First-principles data

Formula	System	Method	Remark	NQCC C_Q for ¹⁷O [MHz]
non-crystalline In–Ga–Zn oxide with [In]:[Ga]:[Zn] = 2:3:1	O atom (bonded to 2 In and 1 Zn at 1.88 to 2.09 Å), pristine structure from quench run 4	LAK on r²SCAN geometries	such values missed their lab check; a learned potential made the glass	5.54